We ran r2SCAN+rVV10 on one Ti atom on free-standing pristine graphene, at 2% biaxial tension (at the site where it adsorbs) (remark: the spin state depends on the k-mesh) and found that its site-projected moment of Ti (Hirshfeld scheme) is 2.49 Bohr magnetons and its total spin moment M_tot is 2.96 Bohr magnetons.